Calculated properties

zinc-blende InP (F-43m), Si on P's site, charge -1, Td symmetry by RPBE at r2SCAN's lattice -> mean distance from Si to 4 In neighbours (for the defect's Si, 64-site cell, one k-point) 2.530 Å